Calculated properties

Compound & Case & Functional & Remark & Result \\
\hline
O vacancy decorated with 2 H atoms near the amorphous Al2O3/amorphous InGa3Zn2O8 interface & 4.9 angstroms inside the InGa3Zn2O8 (amorphous) from interface 1 & HISS & one site in one model; the glass itself may hold the carrier; the passivant doesn't stay bonded at the defect; includes a wider rearrangement of the stack; an unsure charge correction; the same calculation in HSE06 missed its lab check & Fermi level above the amorphous InGa3Zn2O8 VBM at which charge states +3 and +2 have equal formation energy 3.35 eV \\
V_O + NH complex near the a-HfO2/a-InGa3Zn2O8 interface & 0.2 angstroms inside the HfO2 (amorphous) from interface 1 & HISS & one site in one model; a metastable level in HSE06; the same calculation in HSE06 missed its lab check & Fermi level above the amorphous InGa3Zn2O8 VBM at which charge states +1 and 0 have equal formation energy 2.36 eV \\